clean β-Si3N4(0001) slab, surface N atom (bonded to H and 2 Si; donating an H bond to O; 0.3 Å below the adsorbate-free surface's top heavy atom) beside reacted acetylacetone (enol) (split into C5H7O2 (on N and Si) and H (on N)), surface coverage 0.67 nm⁻²
functional: r²SCAN on r²SCAN+rVV10 geometries
remark: the surface is metastable, as it has a lower form; other products may be lower
Bader atomic charge q(N) in the electronic ground state: -2.01 e
Bader charge on core-ionised N, counting the hole's positive charge: -1.58 e